DFT results

crystal & symmetry & functional & result \\
\hline
GdScBi & No. 139 & r²SCAN & elastic shear modulus 25 GPa; elastic modulus (E) 66 GPa \\
Sb4Te3 & No. 166 & HSE06 & calculated energy gap 0.00 eV \\
NiCoPt2O6 & No. 146 & r2SCAN+U & calculated energy gap 1.29 eV \\
Bi2CdSe4 & No. 166 & r2SCAN+rVV10 & V/N 27.2 Å³/atom \\
Li3MoBr6 & No. 157 & r2SCAN+D4 & mass density 3.70 g/cc; E_compound − E_competing phases 61 meV atom⁻¹ \\
cinnabar HgTe & No. 152 & r2SCAN+D4 & net spin moment 0.00 μB/atom \\
Y2BiO4Cl & P4mm & HSE06+D3 & calculated smallest direct gap 3.41 eV; mass density 6.38 g/cc; E_compound − E_competing phases 53 meV atom⁻¹ \\
ScCrBr6 & No. 163 & r2SCAN+rVV10 & formation energy per atom -1.50 eV per atom \\
Os2O5 & C2/c & r²SCAN & largest atom-resolved magnetic moment 0.74 μB; saturation magnetisation μ_0M_s 0.00 T; ferromagnetic stabilization energy relative to the lowest competing magnetic order -79 meV per magnetic atom \\
MnFe7N & No. 119 & r²SCAN & net spin moment 2.45 μB/atom \\
CuNbF6 & No. 148 & B3LYP & calculated energy gap 2.70 eV \\
BaMo2O5(SeO3)2 & Cmc21 & r²SCAN & V/N 15.5 Å³/atom \\